Q: What does r²SCAN+rVV10 give for I-4 Ni3P(110) on F-43m SiGe(110)?
A: The minimum atom–atom distance between film and substrate is 2.22 Å and the potential step due to the interface dipole is -0.03 eV.

Q: What does r2SCAN meta-GGA give for crystalline IrNb on top of a-Al2O3, with 2 O/nm² at the interface (remark: a learned potential made the glass)?
A: The vacuum work function of the electrode cleaved from the insulator is 4.682 eV and the unrelaxed Wad is 2.862 J/m^2.

Task: estimate the r2SCAN meta-GGA result for crystalline Ag on top of a-HfSiO4 (remark: a learned potential made the glass).
Answer: vacuum work function of the electrode cleaved from the insulator 4.495 eV and unrelaxed Wad 0.287 J/m^2

Task: estimate the r2SCAN meta-GGA result for amorphous SiO2/predominantly crystalline HfO2 with an oxide layer of 75% rubidium and 25% uranium (remark: a learned potential made the glass).
Answer: ΔVt -1.321 V, increase in stack thickness 3.210 Å and excess energy per cation over the crystalline oxide -1.543 eV

Q: What does r²SCAN with hybrid band edges give for a 1L-WSe2 channel with an a-Ho2O3 dielectric (remark: a learned potential made the glass; this method failed its lab check; 4f levels left out)?
A: The conduction band offset (CBO, barrier for electrons) is 2.471 eV and the valence band offset (VBO, barrier for holes) is 1.01 eV.

Task: estimate the r²SCAN+rVV10 with HSE06 band edges result for cubic GaP(110) on a tetragonal AgGaS2(110) substrate (remark: this method missed its lab check).
Answer: valence-band edge of GaP above that of AgGaS2 0.61 eV and conduction-band edge of GaP above that of AgGaS2 0.55 eV

Q: What does r2SCAN meta-GGA give for amorphous SiO2/predominantly crystalline HfO2 with an oxide layer of 50% niobium and 50% tantalum (remark: a learned potential made the glass)?
A: The ΔVt is -0.201 V, the increase in stack thickness is 3.361 Å and the excess energy per cation over the crystalline oxide is 0.111 eV.

Q: What does r²SCAN with HSE06 band edges give for crystalline Pt3Ti on top of a-HfSiO4, with 7 O/nm² at the interface (remark: a learned potential made the glass; doubtful)?
A: The ΦBp is 2.673 eV.